Computed values

BaS2 in C2/c, monoclinic, As dopant on a S site (As_S), As doping level: 6.25% / HSE06@PBE / theoretical energy gap between occupied and unoccupied states 0.854 eV / largest atomic spin magnetic moment 0.227 μ_B
Al4Ga3In3Sb10 in Pm, monoclinic / DFT (PBEsol) / ΔE_mix vs. Cm Ga3Al2Sb5 and Cm In3Al2Sb5 3.223 meV per atom